Calculated properties

crystal & system & theory & remark & Arrhenius activation energy of the surface reaction starting from the adsorbed state at 250 °C [eV] & log10 of the rate constant from the adsorbed state in s⁻¹ at 250 °C & log10 of the gross forward rate per site in s⁻¹ at 250 °C, not corrected for the reverse reaction \\
\hline
amorphous Si3N4 with 4.3 NH2 and 4.3 NH per nm², carrying the product of Mo(C6H6)2 → Mo(C6H6)* + C6H6 & reaction Mo(C6H6)* + H2 → MoH(C6H6·H)*, 1.16 nm² cell, gas at 10 Pa & transition-state theory on rev-vdW-DF2//r2SCAN+rVV10 & not checked against measurements; a lower path may exist; includes a rearrangement of the surface; its edge-sharing tetrahedra may be unusually reactive; one patch of a glass that a learned potential made; the adsorbed molecule has a nearly broken bond; the precursor's own reaction is doubtful; the slab has a lower form; with estimated vibrations & 0.89 & 4.1 & -6.0 \\